First-principles data

La2ScCu3Ge4 (space group P-4m2) / r2SCAN meta-GGA / ρλ product along the least favorable axis 167 ×10⁻¹⁶ Ω m²
Au6NiZn3 (space group P2_1/m) / r2SCAN meta-GGA / ρλ product along the least favorable axis 14.9 ×10⁻¹⁶ Ω m²